Calculated properties

* PdPtAgGa (I4/mmm): vdW-DF-cx density of states within about 0.2 eV of the Fermi energy 0.272 states/eV per atom